Relaxed structures from a DFT study of ZrAl3 (I4/mmm); D023 structure, in shear on (010) along [100]

They can include metastable forms, forms that only their symmetry keeps from distorting, and reference structures, such as a clean host or a free molecule. Many lattices were held, and may come from another functional.

The crystal (ZrAl3), relaxed in r2SCAN with its shear strain held at 1.4% and its other strains free:
{"group": "C2/m", "cell": {"a": 5.617, "b": 17.204, "c": 3.999, "beta": 134.59}, "sites": [["Al", "2c", 0, 0, 0.5], ["Al", "2d", 0, 0.5, 0.5], ["Al", "4g", 0, 0.3744, 0], ["Al", "4h", 0, 0.25, 0.5], ["Zr", "4g", 0, 0.1187, 0]]}

The crystal (ZrAl3), relaxed in r2SCAN with its shear strain held at 3.5% and its other strains free:
{"group": "C2/m", "cell": {"a": 5.563, "b": 17.199, "c": 4.0, "beta": 133.95}, "sites": [["Al", "2c", 0, 0, 0.5], ["Al", "2d", 0, 0.5, 0.5], ["Al", "4g", 0, 0.3744, 0], ["Al", "4h", 0, 0.25, 0.5], ["Zr", "4g", 0, 0.1186, 0]]}

The crystal (ZrAl3), relaxed in r2SCAN with its shear strain held at 7% and its other strains free:
{"group": "C2/m", "cell": {"a": 5.482, "b": 17.178, "c": 4.004, "beta": 132.79}, "sites": [["Al", "2c", 0, 0, 0.5], ["Al", "2d", 0, 0.5, 0.5], ["Al", "4g", 0, 0.3743, 0], ["Al", "4h", 0, 0.25, 0.5], ["Zr", "4g", 0, 0.1185, 0]]}

The crystal (ZrAl3), relaxed in r2SCAN with its shear strain held at 10.5% and its other strains free:
{"group": "C2/m", "cell": {"a": 5.413, "b": 17.143, "c": 4.01, "beta": 131.55}, "sites": [["Al", "2c", 0, 0, 0.5], ["Al", "2d", 0, 0.5, 0.5], ["Al", "4g", 0, 0.3742, 0], ["Al", "4h", 0, 0.25, 0.5], ["Zr", "4g", 0, 0.1183, 0]]}

The crystal (ZrAl3), relaxed in r2SCAN with its shear strain held at 14% and its other strains free:
{"group": "C2/m", "cell": {"a": 5.358, "b": 17.081, "c": 4.018, "beta": 130.2}, "sites": [["Al", "2c", 0, 0, 0.5], ["Al", "2d", 0, 0.5, 0.5], ["Al", "4g", 0, 0.3739, 0], ["Al", "4h", 0, 0.2501, 0.5], ["Zr", "4g", 0, 0.118, 0]]}

The crystal (ZrAl3), relaxed in r2SCAN with its shear strain held at 17.5% and its other strains free:
{"group": "C2/m", "cell": {"a": 5.315, "b": 17.0, "c": 4.028, "beta": 128.77}, "sites": [["Al", "2c", 0, 0, 0.5], ["Al", "2d", 0, 0.5, 0.5], ["Al", "4g", 0, 0.3733, 0], ["Al", "4h", 0, 0.2501, 0.5], ["Zr", "4g", 0, 0.1175, 0]]}

The crystal (ZrAl3), relaxed in r2SCAN with its shear strain held at 21% and its other strains free:
{"group": "C2/m", "cell": {"a": 5.282, "b": 16.917, "c": 4.037, "beta": 127.25}, "sites": [["Al", "2c", 0, 0, 0.5], ["Al", "2d", 0, 0.5, 0.5], ["Al", "4g", 0, 0.3727, 0], ["Al", "4h", 0, 0.2501, 0.5], ["Zr", "4g", 0, 0.1171, 0]]}

The crystal (ZrAl3), relaxed in r2SCAN with its shear strain held at 24.5% and its other strains free:
{"group": "C2/m", "cell": {"a": 5.262, "b": 16.822, "c": 4.043, "beta": 125.6}, "sites": [["Al", "2c", 0, 0, 0.5], ["Al", "2d", 0, 0.5, 0.5], ["Al", "4g", 0, 0.3723, 0], ["Al", "4h", 0, 0.2503, 0.5], ["Zr", "4g", 0, 0.1168, 0]]}

The crystal (ZrAl3), relaxed in r2SCAN with its shear strain held at 31.5% and its other strains free:
{"group": "C2/m", "cell": {"a": 5.264, "b": 16.448, "c": 4.085, "beta": 122.47}, "sites": [["Al", "2c", 0, 0, 0.5], ["Al", "2d", 0, 0.5, 0.5], ["Al", "4g", 0, 0.3698, 0], ["Al", "4h", 0, 0.2514, 0.5], ["Zr", "4g", 0, 0.1168, 0]]}

The crystal (ZrAl3), relaxed in r2SCAN with its shear strain held at 29.75% and its other strains free:
{"group": "C2/m", "cell": {"a": 5.252, "b": 16.612, "c": 4.059, "beta": 123.11}, "sites": [["Al", "2c", 0, 0, 0.5], ["Al", "2d", 0, 0.5, 0.5], ["Al", "4g", 0, 0.371, 0], ["Al", "4h", 0, 0.2511, 0.5], ["Zr", "4g", 0, 0.1169, 0]]}

The crystal (ZrAl3), relaxed in r2SCAN with its shear strain held at 28% and its other strains free:
{"group": "C2/m", "cell": {"a": 5.252, "b": 16.691, "c": 4.052, "beta": 123.93}, "sites": [["Al", "2c", 0, 0, 0.5], ["Al", "2d", 0, 0.5, 0.5], ["Al", "4g", 0, 0.3714, 0], ["Al", "4h", 0, 0.2508, 0.5], ["Zr", "4g", 0, 0.1168, 0]]}

The crystal (ZrAl3), relaxed in PBEsol with its shear strain held at 1.4% and its other strains free:
{"group": "C2/m", "cell": {"a": 5.601, "b": 17.175, "c": 3.988, "beta": 134.59}, "sites": [["Al", "2c", 0, 0, 0.5], ["Al", "2d", 0, 0.5, 0.5], ["Al", "4g", 0, 0.3746, 0], ["Al", "4h", 0, 0.25, 0.5], ["Zr", "4g", 0, 0.1187, 0]]}

The crystal (ZrAl3), relaxed in PBEsol with its shear strain held at 3.5% and its other strains free:
{"group": "C2/m", "cell": {"a": 5.547, "b": 17.168, "c": 3.989, "beta": 133.94}, "sites": [["Al", "2c", 0, 0, 0.5], ["Al", "2d", 0, 0.5, 0.5], ["Al", "4g", 0, 0.3747, 0], ["Al", "4h", 0, 0.25, 0.5], ["Zr", "4g", 0, 0.1187, 0]]}

The crystal (ZrAl3), relaxed in PBEsol with its shear strain held at 7% and its other strains free:
{"group": "C2/m", "cell": {"a": 5.467, "b": 17.144, "c": 3.993, "beta": 132.79}, "sites": [["Al", "2c", 0, 0, 0.5], ["Al", "2d", 0, 0.5, 0.5], ["Al", "4g", 0, 0.3746, 0], ["Al", "4h", 0, 0.25, 0.5], ["Zr", "4g", 0, 0.1185, 0]]}

The crystal (ZrAl3), relaxed in PBEsol with its shear strain held at 10.5% and its other strains free:
{"group": "C2/m", "cell": {"a": 5.399, "b": 17.104, "c": 3.999, "beta": 131.54}, "sites": [["Al", "2c", 0, 0, 0.5], ["Al", "2d", 0, 0.5, 0.5], ["Al", "4g", 0, 0.3745, 0], ["Al", "4h", 0, 0.25, 0.5], ["Zr", "4g", 0, 0.1183, 0]]}

The crystal (ZrAl3), relaxed in PBEsol with its shear strain held at 14% and its other strains free:
{"group": "C2/m", "cell": {"a": 5.346, "b": 17.033, "c": 4.008, "beta": 130.18}, "sites": [["Al", "2c", 0, 0, 0.5], ["Al", "2d", 0, 0.5, 0.5], ["Al", "4g", 0, 0.3742, 0], ["Al", "4h", 0, 0.2501, 0.5], ["Zr", "4g", 0, 0.118, 0]]}

The crystal (ZrAl3), relaxed in PBEsol with its shear strain held at 17.5% and its other strains free:
{"group": "C2/m", "cell": {"a": 5.306, "b": 16.942, "c": 4.018, "beta": 128.73}, "sites": [["Al", "2c", 0, 0, 0.5], ["Al", "2d", 0, 0.5, 0.5], ["Al", "4g", 0, 0.3736, 0], ["Al", "4h", 0, 0.2501, 0.5], ["Zr", "4g", 0, 0.1173, 0]]}

The crystal (ZrAl3), relaxed in PBEsol with its shear strain held at 21% and its other strains free:
{"group": "C2/m", "cell": {"a": 5.274, "b": 16.853, "c": 4.027, "beta": 127.22}, "sites": [["Al", "2c", 0, 0, 0.5], ["Al", "2d", 0, 0.5, 0.5], ["Al", "4g", 0, 0.3732, 0], ["Al", "4h", 0, 0.2501, 0.5], ["Zr", "4g", 0, 0.1169, 0]]}

The crystal (ZrAl3), relaxed in PBEsol with its shear strain held at 28% and its other strains free:
{"group": "C2/m", "cell": {"a": 5.248, "b": 16.61, "c": 4.042, "beta": 123.88}, "sites": [["Al", "2c", 0, 0, 0.5], ["Al", "2d", 0, 0.5, 0.5], ["Al", "4g", 0, 0.3721, 0], ["Al", "4h", 0, 0.2507, 0.5], ["Zr", "4g", 0, 0.1167, 0]]}

The crystal (ZrAl3), relaxed in PBEsol with its shear strain held at 31.5% and its other strains free:
{"group": "C2/m", "cell": {"a": 5.266, "b": 16.282, "c": 4.096, "beta": 122.63}, "sites": [["Al", "2c", 0, 0, 0.5], ["Al", "2d", 0, 0.5, 0.5], ["Al", "4g", 0, 0.3704, 0], ["Al", "4h", 0, 0.2512, 0.5], ["Zr", "4g", 0, 0.1167, 0]]}

The crystal (ZrAl3), relaxed in PBEsol with its shear strain held at 24.5% and its other strains free:
{"group": "C2/m", "cell": {"a": 5.254, "b": 16.752, "c": 4.031, "beta": 125.54}, "sites": [["Al", "2c", 0, 0, 0.5], ["Al", "2d", 0, 0.5, 0.5], ["Al", "4g", 0, 0.3728, 0], ["Al", "4h", 0, 0.2504, 0.5], ["Zr", "4g", 0, 0.1167, 0]]}

The crystal (ZrAl3), relaxed in RPBE with its shear strain held at 1.4% and its other strains free:
{"group": "C2/m", "cell": {"a": 5.677, "b": 17.421, "c": 4.042, "beta": 134.59}, "sites": [["Al", "2a", 0, 0, 0], ["Al", "2b", 0, 0.5, 0], ["Al", "4g", 0, 0.25, 0], ["Al", "4h", 0, 0.3748, 0.5], ["Zr", "4h", 0, 0.1188, 0.5]]}

The crystal (ZrAl3), relaxed in RPBE with its shear strain held at 3.5% and its other strains free:
{"group": "C2/m", "cell": {"a": 5.622, "b": 17.414, "c": 4.043, "beta": 133.95}, "sites": [["Al", "2a", 0, 0, 0], ["Al", "2b", 0, 0.5, 0], ["Al", "4g", 0, 0.25, 0], ["Al", "4h", 0, 0.3748, 0.5], ["Zr", "4h", 0, 0.1187, 0.5]]}

The crystal (ZrAl3), relaxed in RPBE with its shear strain held at 7% and its other strains free:
{"group": "C2/m", "cell": {"a": 5.541, "b": 17.391, "c": 4.048, "beta": 132.8}, "sites": [["Al", "2a", 0, 0, 0], ["Al", "2b", 0, 0.5, 0], ["Al", "4g", 0, 0.25, 0], ["Al", "4h", 0, 0.3748, 0.5], ["Zr", "4h", 0, 0.1186, 0.5]]}

The crystal (ZrAl3), relaxed in RPBE with its shear strain held at 10.5% and its other strains free:
{"group": "C2/m", "cell": {"a": 5.473, "b": 17.353, "c": 4.055, "beta": 131.56}, "sites": [["Al", "2a", 0, 0, 0], ["Al", "2b", 0, 0.5, 0], ["Al", "4g", 0, 0.2501, 0], ["Al", "4h", 0, 0.3747, 0.5], ["Zr", "4h", 0, 0.1183, 0.5]]}

The crystal (ZrAl3), relaxed in RPBE with its shear strain held at 14% and its other strains free:
{"group": "C2/m", "cell": {"a": 5.419, "b": 17.287, "c": 4.064, "beta": 130.21}, "sites": [["Al", "2c", 0, 0, 0.5], ["Al", "2d", 0, 0.5, 0.5], ["Al", "4g", 0, 0.3744, 0], ["Al", "4h", 0, 0.2501, 0.5], ["Zr", "4g", 0, 0.118, 0]]}

The crystal (ZrAl3), relaxed in RPBE with its shear strain held at 17.5% and its other strains free:
{"group": "C2/m", "cell": {"a": 5.38, "b": 17.193, "c": 4.076, "beta": 128.77}, "sites": [["Al", "2c", 0, 0, 0.5], ["Al", "2d", 0, 0.5, 0.5], ["Al", "4g", 0, 0.3738, 0], ["Al", "4h", 0, 0.2502, 0.5], ["Zr", "4g", 0, 0.1174, 0]]}

The crystal (ZrAl3), relaxed in RPBE with its shear strain held at 21% and its other strains free:
{"group": "C2/m", "cell": {"a": 5.35, "b": 17.096, "c": 4.088, "beta": 127.26}, "sites": [["Al", "2c", 0, 0, 0.5], ["Al", "2d", 0, 0.5, 0.5], ["Al", "4g", 0, 0.3732, 0], ["Al", "4h", 0, 0.2503, 0.5], ["Zr", "4g", 0, 0.1169, 0]]}

The crystal (ZrAl3), relaxed in RPBE with its shear strain held at 24.5% and its other strains free:
{"group": "C2/m", "cell": {"a": 5.327, "b": 17.013, "c": 4.092, "beta": 125.62}, "sites": [["Al", "2c", 0, 0, 0.5], ["Al", "2d", 0, 0.5, 0.5], ["Al", "4g", 0, 0.3728, 0], ["Al", "4h", 0, 0.2504, 0.5], ["Zr", "4g", 0, 0.1166, 0]]}

The crystal (ZrAl3), relaxed in RPBE with its shear strain held at 28% and its other strains free:
{"group": "C2/m", "cell": {"a": 5.32, "b": 16.886, "c": 4.099, "beta": 123.9}, "sites": [["Al", "2c", 0, 0, 0.5], ["Al", "2d", 0, 0.5, 0.5], ["Al", "4g", 0, 0.3722, 0], ["Al", "4h", 0, 0.251, 0.5], ["Zr", "4g", 0, 0.1166, 0]]}

The crystal (ZrAl3), relaxed in RPBE with its shear strain held at 31.5% and its other strains free:
{"group": "C2/m", "cell": {"a": 5.334, "b": 16.617, "c": 4.136, "beta": 122.47}, "sites": [["Al", "2c", 0, 0, 0.5], ["Al", "2d", 0, 0.5, 0.5], ["Al", "4g", 0, 0.3708, 0], ["Al", "4h", 0, 0.2518, 0.5], ["Zr", "4g", 0, 0.1165, 0]]}

The crystal (ZrAl3), relaxed in RPBE with its shear strain held at 25.97% and its other strains free:
{"group": "C2/m", "cell": {"a": 5.323, "b": 16.962, "c": 4.095, "beta": 124.9}, "sites": [["Al", "2c", 0, 0, 0.5], ["Al", "2d", 0, 0.5, 0.5], ["Al", "4g", 0, 0.3726, 0], ["Al", "4h", 0, 0.2508, 0.5], ["Zr", "4g", 0, 0.1166, 0]]}
